| formula | symmetry | system | functional | density of states within about 0.4 eV of the Fermi level [states/eV per atom] |
|---|---|---|---|---|
| La6PtSe3S2 | P-1 | neutral La vacancy (next to 2 Pt, 1 S and 3 Se), 36-atom cell | r2SCAN meta-GGA | 0.589 |